Computed values

orthorhombic AlGaNSb (Pmm2, no. 25) | DFT-PBE | formation energy from the elements -0.15 eV atom⁻¹
trigonal CNbV (P3m1, no. 156) | PET-OMat-S (machine-learned potential) | formation energy from the elements -0.45 eV atom⁻¹